According to r2SCAN+SOC, a (1 0 0) slab of Sn2AuPdSr in P4/nmm, no. 129 (d_slab = 7.0 Å) has a density of states within about 0.2 eV of the Fermi level of 0.442 states/eV per atom.
According to LDA, a (10-10)-oriented film of Ga2MnMg6 (ca. 14 Å thick, in the ordered crystal's own setting, outermost Ga sites occupied by Al) has a density of states within about 0.2 eV of the Fermi level of 0.592 states/eV per atom, a spin polarisation near the Fermi level of -37.07 % and a largest spin moment on one atom of 3.822 μB.